First-principles data

- SiF₃* on Si-terminated CoSi₂(111): rev-vdW-DF2 shortest interfacial Si–Co bond, adsorbate Si to surface Co 2.29 Å, shortest adsorbate-surface Si-Si bond length 2.92 Å, internal F-Si bond length of the adsorbate 1.61 Å
- Co(0001) with adsorbed SiH₂Cl₂ and no other surface species or termination layer, coverage 1.19 per nm², reacted: split into SiCl2 (on Co) and 2 × H (on Co), 2 Si-H bonds opened: vdW-DF2 closest bonding distance of adsorbate Si to surface Co 2.28 Å